[PBEsol] HgCd4S3Se2 [R3m, no. 160]: cell volume per atom = 26 Å^3/atom
[HSE06] wolframite-type FeVO4 [P2/c], neutral O interstitial, 24-atom cell, from the pure elements (remark: not the ground state; doubtful: the cell isn't fully relaxed): formation energy = 2.8 eV
[GW (G0W0 from r²SCAN)] Mg3Cd4ZnO8 [Pmm2], neutral O vacancy (next to 1 Cd and 5 Mg), 32-atom cell: calculated maximum gap around the Fermi energy = 1.273 eV, calculated energy gap between occupied and unoccupied states = 1.273 eV
[MACE-MPA-0 (machine-learned potential)] Al3AgPt4Y2 [P-4m2, no. 115]: G_VRH = 24.34 GPa, Hill Young's modulus E_H = 67.93 GPa, second-order elastic constant C11 = 122.0 GPa, second-order elastic constant C12 = 98.08 GPa, second-order elastic constant C13 = 98.79 GPa, second-order elastic constant C33 = 143.9 GPa
[PBEsol] TiMo4 [R-3m], (10-11) surface, 11.0 Å film: surface energy = 3.6 J/m^2
[HSE06] tetragonal Na3SbS4 [P-421c, no. 114], neutral hydrogen interstitial (H_i), 32-site supercell: calculated maximum gap around the Fermi energy = 0.945 eV, calculated energy gap between occupied and unoccupied states = 0.945 eV, net μ_spin per cell = 1 μ_B, maximum atom-resolved spin moment = 0.203 μ_B
[LDA] ordered MoS1.25Te0.75 [Pm, no. 6]: calculated maximum gap around the Fermi energy = 0.559 eV, calculated energy gap between occupied and unoccupied states = 0.559 eV
[DD-r²SCANH] LuSBr [Pmmn, no. 59], arsenic substitutional on sulfur (AsS), site fraction 1/8 (remark: doubtful): calculated maximum gap around the Fermi energy = 2.007 eV
[vdW-DF-cx] La2SbSe [R-3m, no. 166], (11-20) face, film 11.1 angstroms in thickness (remark: doubtful: it includes the strain energy of another functional's geometry): surface energy = 1.1 J/m^2
[MS0] Sn2SrGe2 [P-3m1, no. 164]: average DOS within approximately ±0.2 eV of the Fermi level = 0.256 states/eV per atom
[HSE06] SnLiRbCl6 [P312, no. 149], (11-20) face, film 9.7 angstroms in thickness: calculated minimum direct band gap = 2.762 eV
[r²SCAN+rVV10] NaLi2Rh3S6 [R-3]: CBM effective mass = 0.60 m_e
[HSE06] CsGeSbBr6 [P312, no. 149], (11-20) face, film 10.8 angstroms in thickness: calculated band-gap energy = 3.2 eV
[r²SCAN+SOC] Ga2Cu4LaCa2 [C2/m, no. 12] (remark: doubtful: it includes the strain energy of another functional's geometry): heat of formation = -0.3 eV atom⁻¹
[PET-OMat-S (machine-learned potential)] NiGa5 [I4/mcm], Co substituting for Ni, 1 in 4: energy of substitution = -0.1 eV
[PET-OMAD-S (machine-learned potential)] Al2CuAg3 [P4mm, no. 99], (110) face, film 6.4 angstroms in thickness: surface energy = 1.1 J/m^2